{"compound": "ZnIr9V2", "space_group": "No. 123", "method": "r²SCAN", "N(EF) including spin-orbit coupling [per eV per atom]": 0.76, "cohesion energy calculated with SO coupling [eV/atom]": 6.06}
{"compound": "Pt2PdCo5", "space_group": "No. 139", "method": "r²SCAN", "interband ε2 averaged over 800–2500 nm": 41}
{"compound": "In4Ba7Ge9", "space_group": "No. 42", "method": "r²SCAN", "Ba 5d projected DOS at the Fermi level (states/eV per Ba atom)": 0.61, "In 5s projected DOS at the Fermi level (states/eV per In atom)": 0.070, "In 5p projected DOS at the Fermi level (states/eV per In atom)": 0.23, "Ge 4s projected DOS at the Fermi level (states/eV per Ge atom)": 0.038, "Ge 4p projected DOS at the Fermi level (states/eV per Ge atom)": 0.43}
{"compound": "MnCo8", "space_group": "I4/mmm", "method": "r²SCAN", "bare plasma frequency ωpl [eV]": 6.26, "Fermi velocity vF (rms) [×10⁵ m/s]": 5.31, "ρ0 × λ [×10⁻¹⁶ Ω m²]": 9.02, "smallest intraband plasma frequency [eV]": 6.14, "maximum plasma frequency [eV]": 6.49, "ρ0λ along the best axis [×10⁻¹⁶ Ω m²]": 6.86}
{"compound": "LiNaCs2Te2", "space_group": "No. 115", "method": "r2SCAN+rVV10 shifted to the HSE06 gap", "optical absorption edge at 1 μm⁻¹ (direct transitions only) [eV]": 3.14, "computed absorption edge offset above Eg [eV]": 0.11, "optical absorption edge at 10 μm⁻¹ (direct transitions only) [eV]": 3.73, "direct absorption coefficient at 589 nm [per μm]": 0.00, "ideal solar conversion efficiency of a 0.5 micron thick PV cell without phonon-assisted absorption [%]": 3.0}
{"compound": "Sn3Pd4Ba2Sb", "space_group": "No. 115", "method": "r²SCAN", "real permittivity ε′ at 633 nm": -8.7, "Im(ε) at 633 nm": 11}
{"compound": "Zr2NiSe4", "space_group": "No. 8", "method": "r²SCAN", "real permittivity ε′ at 633 nm": 7.6, "Im(ε) at 633 nm": 9.8}
{"compound": "Fe3CoBi4O12", "space_group": "No. 1", "method": "r2SCAN+U", "shear modulus G [GPa]": 45.2, "Young modulus [GPa]": 119, "Poisson's coefficient ν": 0.32, "density [g cm⁻³]": 8.37, "bulk modulus [GPa]": 106, "elastic anisotropy (universal index)": 1.9}